Calculated properties

DFT (PBE) gives the Ti2O3 (0001) surface (R-3c) (d_slab = 6.9 Å) a WF of 2.94 eV. As measured, Ti2O3 (R-3c) has a work function of 3.9 eV (single crystal, (10-12) face, UHV cleaved). DFT (PBE) gives LaLu3O4Cl4 (I4mm) a formation enthalpy of -3.00 eV atom⁻¹. r2SCAN+rVV10 predicts that a neutral vacancy on the zirconium sublattice (site 1 of 4) in HfZr4C2N3 (Cm) (30-atom supercell, elemental reference states) has a formation enthalpy of 5.42 eV. r2SCAN meta-GGA gives AgPtAu (C2/c) a formation enthalpy of -0.01 eV atom⁻¹. r2SCAN+D3(BJ) predicts that a two-dimensional (2D) nanosheet of TiPt2S2Se4 (Cm) (2-layer stack) has a hole effective mass m_h* harmonically averaged over directions of 0.362 m0. PBE+D3(BJ) predicts that a two-dimensional (2D) nanosheet of Hf3ZrS4Se4 (Pm) (2-layer stack) has a hole effective mass m_h* harmonically averaged over directions of 0.203 m0. r2SCAN meta-GGA predicts that a (010) film of PdNiGeSi (about 12 Å thick (on the ordered crystal's own axes)) has a WF of 4.86 eV. DFT-LDA gives GeIn2Te4 (R-3m) a near-Fermi-level density of states (DOS, window half-width ≈ 0.2 eV) of 0.255 states/eV per atom.